Calculated properties

GGA-PBEsol gives Rb$_{2}$CaCl$_{2}$I$_{2}$ (space group #139) a static dielectric constant of 8.2.
GGA-PBEsol predicts that SrGeF$_{6}$ (space group #225) (under biaxial strain of -2.4% in the (111) plane) has a static dielectric constant of 4.6.